- Ca3Si5Ge (R3): DFT (PBEsol) density of states within about 0.4 eV of the Fermi level 0.184 states/eV per atom